First-principles data

When TiAuAl (P6$_3$/mmc) is calculated with HSE06 hybrid DFT, the calculated electronic band gap is 0.00 eV.
When a sheet of MnCr2O8 (P-3) (2 layers) is calculated with HSE06 hybrid DFT, the calculated electronic band gap is 2.90 eV.
When RhPt$_2$Cu$_2$Ni$_3$ (C2/m) is calculated with vdW-DF3-opt1, the calculated electronic band gap is 0.00 eV.
When HfPdAs (P-62m) is calculated with DFT (PBEsol), the calculated electronic band gap is 0.00 eV.
We ran HSE06 hybrid DFT on a (11-20) film of CoCu2Al (about 8 Å thick, with In for the outermost Al) and found that its calculated electronic band gap is 0.00 eV.
When Bi$_2$AsS (R-3m) is calculated with HSE06 hybrid DFT, the calculated electronic band gap is 0.00 eV.
When a (010) slab of Sr$_2$SiO$_4$ (P2$_1$/m) (film 14.2 angstroms in thickness) is calculated with HISS, the calculated electronic band gap is 5.82 eV.
When the (110) surface of La2AuGe (Fm-3m) (10.5 Å film) is calculated with HSE06 hybrid DFT, the calculated electronic band gap is 0.00 eV.